Simulation summary

Within r2SCAN, Ba₂Rh₂Sn [C2/c, no. 15] is found to have an enthalpy of formation of -0.50 eV per atom.
Ti₅TaB₃ [C2/m, no. 12] was studied in r2SCAN, where its volume per atom equals 14.7 Å^3/atom.
Within HSE06+D3, Ga₄SnSb₂Te [P-42m, no. 111] is found to have a calculated band gap of 0.39 eV.
the YZr₅N₄(401) surface [C2/m, no. 12] was studied in r2SCAN, where its E_surf equals 1.96 J/m2.
Within the study of a defect (r2SCAN+rVV10, along one configuration coordinate), Tl on Zn's site in CdZn2Se3 [Cc] is found to have a FWHM of the defect emission band at 300 K of 0.37 eV and a Huang–Rhys parameter S of the defect center of 25.5.
Within r2SCANh, SrNi₄O₈ [R-3m, no. 166] is found to have a calculated smallest direct gap of 1.20 eV, a calculated energy gap including spin-orbit interaction of 1.18 eV, a density of 4.56 g/cm^3 and an E_hull (compound itself excluded from the hull) of 37 meV per atom.
Within r2SCAN+rVV10, Sc₅N₄ [R-3m, no. 166] is found to have a volume per atom of 12.8 Å^3/atom.
Within r2SCAN+rVV10, the (100) surface of In5As3S3 [Pmm2] is found to have an E_surf of 0.60 J/m2.
Within r2SCAN+rVV10, the niobium trisulphide-I(001) surface is found to have an E_vac − E_VBM of 5.08 eV.
Cu₂HgGeSe₂S₂ [C2, no. 5] was studied in r2SCAN+rVV10, where its net magnetic moment μ equals 0.00 μ_B/atom.
The (210) surface of ThPd [Pnma] was studied in r2SCAN (remark: on (210), next to Th), where its dissociation barrier of adsorbed H₂ (r2SCAN) equals 0.05 eV and its r2SCAN transition-state energy for H₂ dissociation equals -0.08 eV.
Co₃Ru [Fm-3m, no. 225] was studied in r2SCAN, where its density equals 9.57 g/cm^3, its E_hull (compound itself excluded from the hull) equals 89 meV per atom, its cohesive energy per atom equals 5.03 eV per atom and its density of states at the Fermi energy equals 0.82 per eV per atom.
Within HSE06, Cu₃TaTe₃S [R3m, no. 160] is found to have a calculated smallest direct gap of 2.41 eV and a calculated energy gap including spin-orbit interaction of 1.60 eV.
Within LDA, ZrNb₃C [Pnma, no. 62] is found to have an enthalpy of formation of -0.14 eV per atom.
Within r2SCAN, the (111) surface of AgZr15O32 [P1] is found to have an E_surf of 1.29 J/m2.
Within G₀W₀@r2SCAN, Zn₂AlO₂N [Cmc2₁, no. 36] is found to have a one-shot GW band gap of 3.91 eV.